crystal  symmetry  system  method  result
scheelite-type HfSiO4  I41/a  +2.4% biaxial strain in the (110) plane  OFR2  energy relative to the unstrained cell 14.50 meV/atom; mean in-plane stress, positive in tension 10.11 GPa
rhombohedral AcOH  No. 166  -  r2SCAN  static permittivity 14